Computed values

At the r2SCAN level, Sc3As2S in #164 shows a bulk modulus B0 of 94 GPa.
According to r²SCAN+U+rVV10, Cr8Mg3SrF48 in #2 has a bulk modulus B0 of 21 GPa.
According to r2SCAN, NbCo4Ga3 in Im-3m has a bulk modulus B0 of 171 GPa.
At the r2SCAN level, GaY4N3 in #194 shows a bulk modulus B0 of 123 GPa.
According to r²SCAN+rVV10, Tl5Ag4Te4 in I4/m has a bulk modulus B0 of 31 GPa.
According to r²SCAN+rVV10, CdCuAgSiS4 in #7 has a bulk modulus B0 of 75 GPa.
At the r2SCAN level, Hf4Co2In3Ga2 in C2/m shows a bulk modulus B0 of 115 GPa.
According to r2SCAN, Pd3Gd in #221 has a bulk modulus B0 of 135 GPa.